We ran r²SCAN on zirconia in P21/c (baddeleyite structure, a < b < c, β = 99°, (110)[00-1] shear, all other stress components relaxed) and found that its energy increase ΔE relative to the unsheared crystal at 11.4% shear strain is 34.9 meV/atom, its energy increase ΔE relative to the unsheared crystal at 11.8% shear strain is 37.1 meV/atom and its energy increase ΔE relative to the unsheared crystal at 12.2% shear strain is 39.1 meV/atom.
We ran r²SCAN on HSE06 geometries on a complex of a carbon-for-oxygen substitution and a titanium-for-gallium substitution in beta-gallium oxide (charge 0, spin 1/2, on the Ga site with 6 O at a mean 2.00 Å and the O site with 3 Ga at a mean 1.87 Å, about Cs symmetry, nucleus: Ti with 1 C at 1.91 Å and 5 O at 1.92 to 2.15 Å, part of the defect, 1.91 Å from the atom with the most spin) (remark: transition-metal guests' couplings missed their lab check; this charge is never the stable one; the orbital term is left out, and may be large; in a test radical the isotropic part was over 25% off the all-electron value) and found that its ⁴⁷Ti anisotropic hyperfine coupling b (A∥ = a + 2b) is 2.52 MHz.
We ran r²SCAN on r²SCAN+rVV10 geometries on a Cl atom (in Cl4Si2; bonded to Si; one of 4 alike) of reacted Si2Cl6 (split into Cl4Si2 (on O) and 2 × Cl (on Hf)) on HfO2(-111) (monoclinic, hydroxylated, 2.3 terminal OH + 2.3 bridging OH + 2.3 H2O per nm²) (0.76 nm⁻² coverage) (remark: other products may be lower) and found that its ground-state Bader charge of Cl is -0.73 e, its final-state partial charge on Cl from Bader analysis, including the charge of the core hole is 0.02 e, its adsorbate's uptake of Bader electrons in response to core ionisation (overstates the charge transfer) is 0.15 and its range of initial-state Cl 2p3/2 core-level shifts among like atoms (max − min) is 0.46 eV.
We ran rev-vdW-DF2 on solid C6H14S2Te (SMILES CC(C)S[Te]SC(C)C) (crystal of discrete molecules packed in P-1, 2 f.u. in the primitive cell) (remark: this method missed its lab check on differences between like compounds; melting and decomposition are ignored; this functional's sublimation energies depend on the pseudopotentials) and found that its log10(p_vap/Pa) at 25 °C is -2.3, its log10(p_vap/Pa) at 75 °C is 0.4, its log10(p_vap/Pa) at 125 °C is 2.3, its log10(p_vap/Pa) at 175 °C is 3.9 and its sublimation point at 1 Torr is 392 K.
We ran r²SCAN+rVV10 on a neutral In atom on Al's site in bare AlSb(110) surface (in-plane supercell area 1.61 nm²) and found that its Bader partial charge on indium in the outermost atomic layer is 0.49 e, its Bader charge of the In atom in the second atomic layer is 0.49 e, its Bader charge of In in the second subsurface layer is 0.50 e, its Bader charge of In in layer 4 is 0.52 e and its Bader charge of the In atom in the sixth atomic layer is 0.52 e.
We ran rev-vdW-DF2//r²SCAN+rVV10 on the etch step (*O)3Si(OH) + HF(g) + NH3(g) → (*O)2SiF(OH) + *OH + NH3(g) (HF breaking the Si-O back bond, with NH3 as the proton's relay) on amorphous SiO2 surface with OSiMe3 and OH coverages of 2.1 and 2.1 nm⁻², respectively (four-coordinate Si site, Si-O = 1.60/1.61/1.62/1.65 Å in the initial state, 1.61 Å bond dissociates, 1.45 nm² periodic cell) (remark: not checked against measurements; a proton is already shared or passed in the adsorbed state; one patch of a glass that a learned potential made; one site of one small amorphous model) and found that its pre-reaction coadsorption energy of the two molecules (negative values indicate binding) is -1.43 eV.
When the reaction AlMe3 → AlMe2* + Me* (dissociative adsorption) on W(110), with half a layer of O in threefold hollows (2×1) (1.13 nm² cell) is calculated with rev-vdW-DF2//r²SCAN+rVV10 (remark: not checked against measurements; a more strongly bound state lies off this path), the adsorption energy before reaction (negative if bound) is -0.90 eV.
We ran optB88-vdW on rev-vdW-DF2 geometries on an ordered monolayer of the thiol C6HF5S (R-SH → RS* + ½ H2, R = pentafluorophenyl) on bare Ni(111) (3.85 molecules per nm², 2 per cell) (remark: not checked against measurements; noisy by about 0.05 eV) and found that its bare-substrate work function is 5.38 eV.
We ran LDA on Mn at the Σ9 (114)[1-10] symmetric tilt grain boundary in fcc Rh (substituting for Rh, 0.82 solute atoms per nm²) and found that its moment on the Mn solute atom is 3.41 μB.
We ran r²SCAN+rVV10 on a gain peak (mostly the O-H stretch of weakly hydrogen-bonded OH bonded to Ga and In) in the infrared difference spectrum (after less before, reacting groups only, field normal to the surface, 20 cm-1 line width) of the step O-H* + O-SiMe2(NMe2)* → (O)2SiMe2* + HNMe2 (earlier: SiMe2(NMe2)2 binds at O-H and loses NMe2 as HNMe2) on amorphous InGaZnO4 with a surface OH density of 6.9 nm⁻² (1.2 nm² per periodic cell) (remark: such values missed their lab check in r2SCAN+rVV10; one small patch, and a learned potential made the glass; the product may have lower forms) and found that its harmonic frequency is 3690 cm^-1.
When a manganese-for-boron substitution in boron nitride in F-43m (spin-polarized, total moment 2 μB at charge state +2 and 1 μB at charge state +1) is calculated with HISS, the generalized coordinate change ΔQ, charge states +2/+1 is 0.40 amu^½ Å and the max. atomic displacement, +2/+1 is 0.03 Å.
We ran rev-vdW-DF2 on the surface reaction CH3CH2OH(ads) + Cl(ads) → CH3CH2O(ads) + HCl(ads) on Ru(0001) bearing 5.9 preadsorbed Cl per nm² (slab cell with a surface area of 1.02 nm²) (remark: this method missed its lab check on clean surfaces' barriers) and found that its E_TS − E_IS, with the reactants adsorbed separately as the initial state is 1.77 eV, its reverse activation energy relative to the separately adsorbed products is 0.75 eV and its TS energy shift, covered minus clean surface, gas-referenced is 0.44 eV.
When an In atom (with a share of the trapped electrons; neighbours O at 2.09, 2.12, 2.14 and 2.60 Å; nearest metal Ga at 2.54 Å; 3.17 Å from the defect) at interstitial H (charge -1; as a hydroxyl; nearest metals Ga at 2.5 Å, In at 2.7 Å, Ga at 3.1 Å, In at 3.2 Å and Ga at 3.2 Å) in non-crystalline In-Ga oxide of metal composition In:Ga = 1:2 is calculated with r²SCAN (remark: a learned potential made the glass; the structure isn't a minimum in HSE06; metals trap two of the electrons, and in HSE06 such forms are almost never as stable as charge +1; includes a lasting rearrangement of the glass), the sphere-projected s population difference for the same atom (defective minus defect-free) is 0.10.
We ran HISS on a silver-for-zinc substitution in sphalerite zinc selenide (spin-polarized, total moment 1 μB at charge state 0 and 0 μB at charge state -1) (remark: such values missed their lab check) and found that its PL FWHM (0 K, electron capture, initial charge 0) is 0.16 eV and its free-to-bound emission linewidth at 0 K (hole capture in charge state -1) is 0.13 eV.
We ran PBEsol on HSE06 geometries on a complex of a magnesium-for-silicon substitution and a vanadium-for-silicon substitution in 4H-silicon carbide (4H polytype, charge -2, spin 1/2, on the quasi-cubic site of Si and the quasi-cubic site of Si, about C1 symmetry, nucleus: V with 4 C at 1.85 to 2.01 Å, part of the defect and with the most spin) and found that its net spin within the atom's Voronoi cell is 0.906 electrons.
We ran rev-vdW-DF2 on the band of the bend of CH bonded to two C and Ir (mixed with the C-C stretch of CH bonded to two C and Ir; the highest in wavenumber of 6 such; one mode per cell) at the reacting site after the step RuCp2 → Ru(C5H5)* + C5H5* on Ir(111), with a quarter layer of O in fcc hollows (2×2) (1.0 nm² cell) (remark: not checked against measurements; the product may have lower forms) and found that its per-cell infrared absorption intensity for light polarized normal to the surface is 0.0 km/mol.